| Formula | Space group | expt. | Theory | Computed bandgap [eV] |
|---|---|---|---|---|
| Mg3W2Mo3N10 | P63/mmc | - | HSE06 hybrid DFT | 0.84 |
| CsBi₃Ge₂As₆O₂₄ | P3̄, No. 147 | - | HSE06 hybrid DFT | 4.12 |
| NaMgPdAgSb₂ | R3m, No. 160 | - | r2SCAN+rVV10 | 0.00 |
| Mg₂ZrAlB₈ (magnesium zirconium aluminum boride) | Pm, No. 6 | - | r2SCAN meta-GGA | 0.00 |
| CuTeSeI | P2₁/c, No. 14 | - | HSE06 hybrid DFT | 1.43 |
| LuI₃ (lutetium triiodide) | R3̄c, No. 167 | LuI3 (R-3): band gap 4.2 eV | G0W0 with spin-orbit coupling | 4.24 |
| Hf2C | R-3m | - | r2SCAN+D4 | 0.00 |
| GaAl₃As₄ (gallium aluminum arsenide) | R3m, No. 160 | Ga0.25Al0.75As (alloy, F-43m): band gap 2.0 eV (300 K, indirect, Schottky barrier photoresponse) | r2SCAN meta-GGA | 1.70 |